Calculated properties

carbon vacancy near the interface of SiO2 with the two polar faces of 4H-SiC in model 3, interface 1: SiO2 on Si-face 4H-SiC(0001), depth in SiC: 1.2 Å, nearest neighbors of site: 4 Si
functional: TASK
remark: one site in one model; the same calculation in HSE06 missed its lab check
ε(0/-1) − E_VBM, 4H-SiC: 2.56 eV